{"formula": "TiSnPt2Se8", "sg": "P-1", "case": "niobium atom occupying a platinum lattice site, substituted fraction x = 1/4", "xc": "rVV10", "substitution energy E_sub [eV]": -0.5}
{"formula": "ordered AlP0.4Sb0.6", "sg": "R3m", "case": "(11-20) surface, slab thickness = 8.3 Å", "xc": "PBEsol", "electron affinity χ [eV]": 4.3}
{"formula": "CsNaPb2Br6", "sg": "R3", "case": "neutral sodium self-interstitial, 30-atom simulation cell, with respect to the elemental phases", "xc": "PBEsol", "ΔEf [eV]": -0.4}
{"formula": "Bi2In2Sb2Te9", "case": "2D sheet", "xc": "PBEsol", "IP [eV]": 5.1}
{"formula": "Mn3FeAl4", "sg": "P4/mmm", "case": "Co substituting for Fe, 1 in 4", "xc": "PBEsol+DMFT", "largest lasting magnetic moment of any d shell in the paramagnetic regime [μB]": 2.176, "maximum equal-time d-shell moment [μB]": 2.700}
{"formula": "PtPd2Te4Se2", "sg": "Cm", "case": "sulfur atom occupying a selenium lattice site (next to 3 Pd), substituted fraction x = 1/6", "xc": "TM", "remark": "doubtful: the average over energy may be far from the value at the Fermi level itself, and can even change the other way", "mean density of states in a window of roughly ±0.4 eV centred on EF [states/eV per atom]": 0.394}
{"formula": "LaHfAu2Ga2", "sg": "Amm2", "case": "neutral hafnium antisite on the gallium site, periodic cell with 24 atoms", "xc": "AM05", "mean density of states in a window of roughly ±0.4 eV centred on EF [states/eV per atom]": 0.631}
{"formula": "MgF2", "sg": "Pbcn", "case": "(0 1 0) surface, slab thickness = 5.6 Å", "xc": "sX-LDA", "electron affinity χ [eV]": 2.3}